DFT results

* PdIn$_{6}$Ga$_{2}$O$_{8}$ (Fm$\bar{3}$m, No. 225): r²SCAN shifted to the HSE06 gap α$_{direct}$ at λ = 589 nm 3.3 per μm, ideal solar cell efficiency for a 0.5 μm thick absorber with direct absorption only 22.7 %
* Na$_{3}$HPo (Pm$\bar{3}$m, No. 221): r²SCAN shifted to the HSE06 gap + spin-orbit coupling α$_{direct}$ at λ = 589 nm 0.00 per μm, ideal solar cell efficiency for a 0.5 μm thick absorber with direct absorption only 15.4 %
* Lu$_{3}$Au$_{3}$Sb$_{4}$ (I$\bar{4}$3d, No. 220): r²SCAN shifted to the HSE06 gap α$_{direct}$ at λ = 589 nm 68 per μm, ideal solar cell efficiency for a 0.5 μm thick absorber with direct absorption only 23.6 %
* AlCr$_{5}$S$_{8}$ (F$\bar{4}$3m, No. 216): r²SCAN shifted to the HSE06 gap α$_{direct}$ at λ = 589 nm 48 per μm, ideal solar cell efficiency for a 0.5 μm thick absorber with direct absorption only 22.9 %
* Cd$_{8}$Te$_{7}$Se (F$\bar{4}$3m, No. 216): r²SCAN+rVV10 shifted to the HSE06 gap α$_{direct}$ at λ = 589 nm 4.4 per μm, ideal solar cell efficiency for a 0.5 μm thick absorber with direct absorption only 31.2 %
* BaMgGe (P2$_{1}$3, No. 198): r²SCAN shifted to the HSE06 gap α$_{direct}$ at λ = 589 nm 42 per μm, ideal solar cell efficiency for a 0.5 μm thick absorber with direct absorption only 16.6 %
* La$_{2}$Mn$_{2}$O$_{7}$ (Fd$\bar{3}$m, No. 227): r²SCAN+U shifted to the HSE06 gap α$_{direct}$ at λ = 589 nm 0.78 per μm, ideal solar cell efficiency for a 0.5 μm thick absorber with direct absorption only 18.8 %
* KAg$_{3}$ZrS$_{4}$ (P$\bar{4}$3m, No. 215): r²SCAN+rVV10 shifted to the HSE06 gap α$_{direct}$ at λ = 589 nm 0.00 per μm, ideal solar cell efficiency for a 0.5 μm thick absorber with direct absorption only 2.5 %
* pyrite-type platinic oxide: r²SCAN shifted to the HSE06 gap α$_{direct}$ at λ = 589 nm 22 per μm, ideal solar cell efficiency for a 0.5 μm thick absorber with direct absorption only 22.3 %
* palladium diphosphide (Pa$\bar{3}$, No. 205): r²SCAN shifted to the HSE06 gap α$_{direct}$ at λ = 589 nm 61 per μm, ideal solar cell efficiency for a 0.5 μm thick absorber with direct absorption only 5.1 %
* Ba$_{2}$NiPuO$_{6}$ (Fm$\bar{3}$m, No. 225): r²SCAN+U shifted to the HSE06 gap α$_{direct}$ at λ = 589 nm 0.00 per μm, ideal solar cell efficiency for a 0.5 μm thick absorber with direct absorption only 6.1 %
* K$_{2}$YbBe$_{2}$F$_{8}$ (R$\bar{3}$m, No. 166): r²SCAN shifted to the HSE06 gap α$_{direct}$ at λ = 589 nm 0.00 per μm, ideal solar cell efficiency for a 0.5 μm thick absorber with direct absorption only 0.6 %
* AcAs (Fm$\bar{3}$m, No. 225): r²SCAN shifted to the HSE06 gap + spin-orbit coupling α$_{direct}$ at λ = 589 nm 22 per μm, ideal solar cell efficiency for a 0.5 μm thick absorber with direct absorption only 4.1 %
* Sr$_{2}$FeOsO$_{6}$ (Fm$\bar{3}$m, No. 225): r²SCAN+U shifted to the HSE06 gap α$_{direct}$ at λ = 589 nm 0.00 per μm, ideal solar cell efficiency for a 0.5 μm thick absorber with direct absorption only 14.9 %
* BaGeSi (P213): r²SCAN shifted to the HSE06 gap α$_{direct}$ at λ = 589 nm 66 per μm, ideal solar cell efficiency for a 0.5 μm thick absorber with direct absorption only 10.7 %
* RhSbS (P2$_{1}$3, No. 198): r²SCAN shifted to the HSE06 gap α$_{direct}$ at λ = 589 nm 7.7 per μm, ideal solar cell efficiency for a 0.5 μm thick absorber with direct absorption only 20.8 %